β-gallium oxide, zirconium atom occupying a gallium lattice site, q = +1 defects on Ga(oct) sites at 1E20/cm³, excl. free-carrier scattering / r²SCAN + T-matrix and Boltzmann transport (remark: this method missed its lab check on dopants that give free carriers) / mean phonon-defect scattering rate from the mass change alone (1.5 THz) 0.044 ns⁻¹ / mean phonon-defect scattering rate from the mass change alone (2 THz) 0.18 ns⁻¹ / mean phonon-defect scattering rate from the mass change alone (3 THz) 1.2 ns⁻¹ / mean phonon-defect scattering rate from the mass change alone (4 THz) 7.2 ns⁻¹ / mean phonon-defect scattering rate from the mass change alone (6 THz) 5.4 ns⁻¹
rocksalt magnesium oxide, boron atom occupying a magnesium lattice site, uncharged, unpaired electrons: 1, B shifted off its ideal site, 1E20 defects per cm³ / r²SCAN + T-matrix and Boltzmann transport (remark: this method missed its lab check; leaves out scattering by the defect's spin or reorientation) / mean phonon-defect scattering rate from the mass change alone (2 THz) 0.026 ns⁻¹ / mean phonon-defect scattering rate from the mass change alone (3 THz) 0.13 ns⁻¹ / mean phonon-defect scattering rate from the mass change alone (4 THz) 0.43 ns⁻¹ / mean phonon-defect scattering rate from the mass change alone (6 THz) 2.2 ns⁻¹ / mean phonon-defect scattering rate from the mass change alone (8 THz) 8.9 ns⁻¹ / mean phonon-defect scattering rate from the mass change alone (12 THz) 15 ns⁻¹